Simulation summary

Within HSE06 hybrid DFT, Mg incorporated on the Hf sublattice neighboring S incorporated on the O sublattice in monoclinic hafnium(IV) oxide (P21/c) (charge +1, spin 1/2, on the O site with 3 Hf at a mean 2.08 Å, about C1 symmetry, nucleus: Mg with 6 O at 2.00 to 2.47 Å and 1 S at 2.43 Å, part of the defect, 2.43 Å from the atom with the most spin) (remark: this charge is never the stable one) is found to have a spin density integrated over the atom's Voronoi cell of -0.001 electrons.

Within r²SCAN+rVV10, the band of the O-H stretch of weakly hydrogen-bonded OH bonded to Si (one mode per cell) at the reacting site before the step O-MoOCl3* + H2S → O-MoOCl2(SH)* + HCl (earlier: MoOCl4 binds at O-H and loses Cl as HCl) on (101) surface of α-cristobalite SiO2 with 4.9 Q³ silanols/nm² (cell area 1.6 nm²) (remark: such values missed their lab check in r2SCAN+rVV10) is found to have a ν̃_harm of 3792 cm^-1 and a ν̃_harm with H replaced by ²H of 2761 cm^-1.